Formula & Case & Method & Remark & Result \\
\hline
the gas-phase protolysis Pt(CH3)2(cod) + CH3SH → Pt(CH3S)(CH3)(cod) + CH4 & cod: 1,5-cyclooctadiene & PBE0-D3(BJ)//ωB97X-D3(BJ) & the same calculation in ωB97M-V missed its lab check on transition metals' reaction enthalpies & H(products) − H(reactants) at 298 K -109.5 kJ/mol \\
gas-phase abstraction Ru(CH3)Cp(CO)2 + NH2 → Ru(CH2)Cp(CO)2 + NH3 & - & r2SCAN-D4//ωB97X-D3(BJ) & the same calculation in ωB97M-V missed its lab check on transition metals' reaction enthalpies & H(products) − H(reactants) at 298 K -33.1 kJ/mol \\
the gas-phase protolysis WO(OH)3F + H2O → WO(OH)4 + HF & - & CCSD(T)//ωB97X-D3(BJ) & the same calculation in ωB97M-V missed its lab check on transition metals' reaction enthalpies & H(products) − H(reactants) at 298 K 42.0 kJ/mol \\
protonolysis channel of the gas-phase ScBr$_3$ + CH$_3$CH(CH$_3$)OH reaction leading to Sc(CH$_3$CH(CH$_3$)O)Br$_2$ + HBr & - & PW6B95-D3(BJ)//ωB97X-D3(BJ) & the same calculation in ωB97M-V missed its lab check on transition metals' reaction enthalpies & H(products) − H(reactants) at 298 K 6.7 kJ/mol \\
protonolysis reaction MoO$_2$Cl$_2$(g) + PH$_3$(g) → MoO$_2$(PH$_2$)Cl(g) + HCl(g) & - & PW6B95-D3(BJ)//ωB97X-D3(BJ) & the same calculation in ωB97M-V missed its lab check on transition metals' reaction enthalpies & H(products) − H(reactants) at 298 K 77.3 kJ/mol \\
gas-phase Cl$_2$ activation by Pt(CH$_3$)$_2$(CO)$_2$ through oxidative addition to yield Pt(CH$_3$)$_2$Cl$_2$(CO)$_2$ & - & PW6B95-D3(BJ)//ωB97X-D3(BJ) & the same calculation in ωB97M-V missed its lab check on transition metals' reaction enthalpies & H(products) − H(reactants) at 298 K -141.2 kJ/mol \\
gas-phase protolysis Pt(acac)2 + H2O2 → Pt(acac)(OOH) + Hacac & Hacac: acetylacetone (enol), acac: acetylacetonate & PW6B95-D3(BJ)//ωB97X-D3(BJ) & the same calculation in ωB97M-V missed its lab check on transition metals' reaction enthalpies & H(products) − H(reactants) at 298 K 125.5 kJ/mol \\
protonolysis reaction MoClF$_3$(g) + HF(g) → MoF$_4$(g) + HCl(g) & - & PBE0-D3(BJ)//ωB97X-D3(BJ) & the same calculation in ωB97M-V missed its lab check on transition metals' reaction enthalpies & H(products) − H(reactants) at 298 K 20.5 kJ/mol \\
abstraction WF$_6$(g) + GeH$_3$(g) → WF$_5$(g) + GeH$_3$F(g) & - & ωB97M-V//ωB97X-D3(BJ) & this method missed its lab check on transition metals' reaction enthalpies; strong spin-orbit coupling is left out & H(products) − H(reactants) at 298 K -39.0 kJ/mol; reaction free energy ΔG at 100 °C and 1 bar -55.2 kJ/mol; reaction free energy ΔG at 200 °C and 1 bar -59.0 kJ/mol; reaction free energy ΔG at 300 °C and 1 bar -62.6 kJ/mol; reaction free energy ΔG at 400 °C and 1 bar -66.2 kJ/mol \\
protonolysis reaction SiH$_2$I$_2$(g) + CH$_3$C(O)OH(g) → SiH$_2$IOC(CH$_3$)(O)(g) + HI(g) & - & ωB97M-V//ωB97X-D3(BJ) & - & H(products) − H(reactants) at 298 K -12.7 kJ/mol; reaction free energy ΔG at 100 °C and 1 bar -5.9 kJ/mol; reaction free energy ΔG at 200 °C and 1 bar -3.9 kJ/mol; reaction free energy ΔG at 300 °C and 1 bar -2.1 kJ/mol; reaction free energy ΔG at 400 °C and 1 bar -0.3 kJ/mol \\
gas-phase ligand exchange MoO2I2 + Al(N(CH3)2)3 → MoO2(N(CH3)2)I + Al(N(CH3)2)2I & - & r2SCAN-D4//ωB97X-D3(BJ) & not checked against measurements & H(products) − H(reactants) at 298 K -59.9 kJ/mol \\
gas-phase ligand exchange Ru(MeCp)2 + Al(CH3)3 → Ru(MeCp)(CH3) + Al(MeCp)(CH3)2 & - & r2SCAN-D4//ωB97X-D3(BJ) & not checked against measurements & H(products) − H(reactants) at 298 K 291.4 kJ/mol \\